DFT results

crystal	functional	remark	result
one gallium atom on free-standing graphene with a six-atom hole (one ring) whose 6 rim atoms each carry one fluorine atom	RPBE on r2SCAN+rVV10 geometries	not checked against measurements; a trap on the path costs more to leave	through-sheet diffusion barrier from where the atom lands 0.41 eV
single Mn atom on suspended pristine single-layer 1H-WSe<sub>2</sub>, 6% biaxial tension applied	RPBE on r2SCAN+rVV10 geometries	not checked against measurements; a trap on the path costs more to leave; assumes that the spin changes freely	through-sheet diffusion barrier from where the atom lands 0.31 eV
one Ta atom on free-standing pristine monolayer h-BN, at 6% biaxial tension	RPBE on r2SCAN+rVV10 geometries	not checked against measurements; assumes that the spin changes freely	through-sheet diffusion barrier from where the atom lands 2.35 eV
single Zr atom on suspended single-layer 1H-MoSe<sub>2</sub> with one V_Se in the top face	rev-vdW-DF2 on r2SCAN+rVV10 geometries	not checked against measurements; from below, a trap on the path costs more to leave; the highest hop lies on one face, not in the crossing; assumes that the spin changes freely	through-sheet diffusion barrier from above, starting at the landing site 4.62 eV; permeation barrier through the sheet from the lower side, relative to the adsorption site where the atom lands 0.65 eV
Cs adatom on free-standing O-doped 1H-TaS<sub>2</sub> monolayer (one upper-face S replaced by O)	rev-vdW-DF2	not checked against measurements	through-sheet diffusion barrier from above, starting at the landing site 8.82 eV; permeation barrier through the sheet from the lower side, relative to the adsorption site where the atom lands 8.54 eV
lone rhenium atom on a free-standing one-layer InSe membrane with one missing Se atom in the top face	HSE06+rVV10 on r2SCAN+rVV10 geometries	not checked against measurements; a trap on the path costs more to leave; from below, a trap on the path costs more to leave; assumes that the spin changes freely; leaving the opening costs more	through-sheet diffusion barrier from above, starting at the landing site 1.31 eV; permeation barrier through the sheet from the lower side, relative to the adsorption site where the atom lands 0.77 eV
one Sr atom on free-standing single-layer 1T-PtSe<sub>2</sub> with one Pt atom removed	r2SCAN+rVV10	not checked against measurements; the atom pulls one of the sheet's from its place; a trap on the path costs more to leave; from below, a trap on the path costs more to leave; leaving the opening costs more	through-sheet diffusion barrier from above, starting at the landing site 0.99 eV; permeation barrier through the sheet from the lower side, relative to the adsorption site where the atom lands 0.84 eV
one Sc atom on free-standing monolayer 1T-HfS2 with one S vacancy in the upper face	r2SCAN+rVV10	not checked against measurements; may not be converged	through-sheet diffusion barrier from above, starting at the landing site 2.55 eV; permeation barrier through the sheet from the lower side, relative to the adsorption site where the atom lands 2.67 eV